* ordered Ru2Ge0.5Si0.5 (space group P-6m2), at 6 GPa: DFT (PBEsol) relative volume change -2.237 %
* Ru2Nb3N5 (space group R-3m), at 12 GPa: DFT (PBE) relative volume change -4.140 %
* Co2Pt3Si10 (space group I4/mmm), at 4.5 GPa: r2SCAN meta-GGA relative volume change -2.348 %
* ordered Ge0.3Si0.7 (space group R3m), at 1.5 GPa: DFT (PBE) relative volume change -1.781 %
* Sr2RuNbO6 (space group P4/mmm), at 4.5 GPa: DFT (PBEsol) relative volume change -2.226 %
* In2GaAsSb2 (space group P3m1), at 1.5 GPa: DFT (PBE) relative volume change -3.219 %
* LiMg2Mn3O8 (space group R3m), at 5 GPa: DFT (PBEsol) relative volume change -3.005 %
* MgCu3S4 (space group P4mm), at 12 GPa: DFT (PBE) relative volume change -19.71 %